Computed values

1. Ca2IrPtN (P4/mmm): r²SCAN Fermi-level DOS projected onto Ca 3d orbitals (per eV per Ca atom) 0.10, Fermi-level DOS projected onto Ir 5d orbitals (per eV per Ir atom) 0.52, Fermi-level DOS projected onto Pt 5d orbitals (per eV per Pt atom) 0.24, Fermi-level DOS projected onto N 2p orbitals (per eV per N atom) 0.20
2. SrMg8Ag4 (I4/mmm): r²SCAN Fermi-level DOS projected onto Sr 4d orbitals (per eV per Sr atom) 1.34, Fermi-level DOS projected onto Ag 4d orbitals (per eV per Ag atom) 0.041
3. tetragonal Ti₄CrRh₃ (P4/mmm, no. 123): r²SCAN Fermi-level DOS projected onto Ti 3d orbitals (per eV per Ti atom) 0.82, Fermi-level DOS projected onto Cr 3d orbitals (per eV per Cr atom) 0.68, Fermi-level DOS projected onto Rh 4d orbitals (per eV per Rh atom) 0.58
4. Mn2PdAu5 (Pbam): r²SCAN Fermi-level DOS projected onto Mn 3d orbitals (per eV per Mn atom) 0.20, Fermi-level DOS projected onto Pd 4d orbitals (per eV per Pd atom) 0.33, Fermi-level DOS projected onto Au 5d orbitals (per eV per Au atom) 0.13